Calculated properties

IrO₄Ti in Cmmm, orthorhombic by r2SCAN meta-GGA -> bulk modulus 264 GPa